{"compound": "alpha-quartz silica", "system": "Br_O defect, net spin moment: 0 μB for charge +1, 1 μB for charge 0", "method": "hybrid DFT (HSE06)", "remark": "one vibration describes it poorly; such barriers missed their lab check, and real ones can be far lower", "classical h⁺ capture barrier (CCD curve crossing, q_initial = 0) [eV]": 1.70}
{"compound": "gaseous Hf(EtCp)", "system": "name: (ethylcyclopentadienyl)hafnium", "method": "ωB97M-V without VV10//ωB97X-D3(BJ)", "net dipole moment [D]": 1.64}